Computed values

| Compound | System | Theory | Remark | Anion vertical detachment energy (the anion is rearranged) [eV] |
|---|---|---|---|---|
| gaseous TaCl2(OH) | name: dichloro(hydroxo)tantalum | B2GP-PLYP-D3(BJ)//ωB97X-D3(BJ) | not checked against measurements | 1.42 |